DFT results

GaSb in R-3m, (10-11) surface, 11.1 Å film by HSE12s → density of states within about 0.2 eV of the Fermi level 0.363 states/eV per atom
Ti₃SiN₂ in P6₃/mmc, #194, point defect Ge_Si, 1 of 8 replaced by PBEsol → substitution energy 0.12 eV
B8 aluminum arsenide, point defect Si_As, 1 of 36 replaced by r2SCAN → substitution energy 1.61 eV
Sc₂CuGa₃ in P3m1, #156, (112̄0) surface plane, d_slab = 10.5 Å by PET-OMAD-S (machine-learned potential) → surface energy 1.49 J/m²
BaMgLa₂O₅ in Immm, #71, point defect V_Ba⁰, 45-atom supercell by r2SCAN → net spin moment of the cell 2 μB, largest spin moment on one atom 0.124 μB
TaMo₂W₆ in Imm2, #44 by r2SCAN → volume 16.1 Å³ per atom
InGa₃N₂As₂ in Pm, #6 by r2SCAN → lattice constant a 6.078 Å, lattice constant b 3.664 Å, lattice constant c 6.375 Å
K₄TlInCl₆ in C2/m, #12 by PBEsol → volume 30.7 Å³ per atom
Mg₂Zn₃S₄Se in I4̄m2, #119, point defect P_S (next to 4 Zn), 1 of 12 replaced by PBEsol → net spin moment of the cell 1 μB, largest spin moment on one atom 0.272 μB
Pd₉Cu₂Bi in P4/mmm, #123, point defect V_Pd⁰ (site 2 of 4), 24-atom supercell by rev-vdW-DF2 → density of states within about 0.4 eV of the Fermi level 0.828 states/eV per atom
Cd₂ZnS₂Se in R3, #146 by HSE06 → calculated widest gap near the Fermi level 1.936 eV, calculated gap between filled and empty levels 1.936 eV
CaLaRh₂ in P4/mmm, #123, point defect V_Ca⁰, 32-atom supercell by PBEsol → density of states within about 0.4 eV of the Fermi level 0.474 states/eV per atom